Simulation summary

formula, method, remark, result
single hydrogen atom adsorbed on a suspended WSi₂N₄ monolayer, rev-vdW-DF2, not checked against measurements, ΔH_f(q = 0) vs H₂ gas 1.49 eV
CO_S in free-standing monolayer 1T-HfS₂, rev-vdW-DF2, the same atoms are lower as another defect; not checked against measurements, "formation energy when neutral (from graphite, O2 gas and α-S) 1.25 eV"
substitutional Mo at the W site in a freestanding 2H-WS₂ monolayer under a tensile biaxial strain of 4%, rev-vdW-DF2, not checked against measurements, E_f (q = 0) relative to bcc Mo and bcc W -0.22 eV
free-standing 2H-MoS₂ monolayer with an Ru interstitial inside the layer, rev-vdW-DF2, the same atoms are lower as another defect; not checked against measurements, neutral formation energy referenced to hcp Ru 5.00 eV